Calculated properties

## silanol-bearing (4.9 single SiOH per nm²) α-cristobalite SiO$_{2}$(101) given 2.5 HCl per nm², one impact of a neutral 50 eV Ar atom, incident along the normal, aimed at a point 0.1 Å from the highest Si atom, on a line that passes 1.16 Å from H 0.5 Å above the top and 0.81 Å from O 0.1 Å below the top, slab at 0 K
r2SCAN molecular dynamics results
remark: one trajectory, not a mean
closest approach of the projectile to any Cl atom: 2.34 Å
closest approach of the projectile to any H atom: 1.66 Å
closest approach of the projectile to any O atom: 1.54 Å
closest approach of the projectile to any Si atom: 1.67 Å
greatest recoil energy of any of the slab's Si atoms: 4.25 eV
greatest recoil energy of any of the slab's O atoms: 17.99 eV